DFT results

r2SCAN meta-GGA gives O on N's site in a stack of amorphous HfO2 between TiN(001) electrodes with 5.2 more O per nm² (in the interfacial atomic layer of the electrode at interface 1, 1 Hf and 5 Ti nearest neighbours, areal density 8.6×10¹³ cm⁻²) (remark: one site in one model) a minimum bond length at the O atom (O–Ti bond) of 2.07 Å and a Q_Bader(O) of -1.39 e.